compound & space group & method & remark & result & measured \\
\hline
AuCuLi2O4 & No. 2 & r2SCAN & - & theoretical least direct gap 0.80 eV & - \\
CuCsF3 & No. 15 & HSE06 & - & theoretical least direct gap 4.91 eV; density 4.34 g/cm³ & - \\
CsTl2SbF6 & R3 & HSE06 & - & theoretical least direct gap 5.15 eV & - \\
Mn2OSe & No. 115 & HSE06 & - & theoretical least direct gap 2.00 eV & - \\
SmCsSe2 & No. 166 & r2SCAN & 4f levels left out & theoretical least direct gap 2.75 eV & - \\
beta-salt of tartar & No. 15 & r²SCAN0 & - & theoretical least direct gap 6.86 eV; density 2.49 g/cm³ & K2CO3 (P21/c): density 2.42 g/cm³ (293 to 298 K) \\
Tl5Nb2S4Br9 & Immm & HSE06 & - & theoretical least direct gap 2.61 eV & - \\
CsRbIn2F6 & F-43m & HSE06 & - & theoretical least direct gap 4.13 eV & - \\
AuI2Br & P-1 & r²SCAN+rVV10 & - & theoretical least direct gap 0.59 eV & - \\
indium orthovanadate & No. 82 & PBE & - & theoretical least direct gap 3.22 eV & - \\
ZrPb3F10 & No. 63 & PBE0 & - & theoretical least direct gap 7.03 eV; theoretical band gap with spin-orbit coupling 6.48 eV; density 7.29 g/cm³; energy above competing phases 3 meV/atom & - \\
SbB3O6 & No. 1 & PBE & - & theoretical least direct gap 4.74 eV & - \\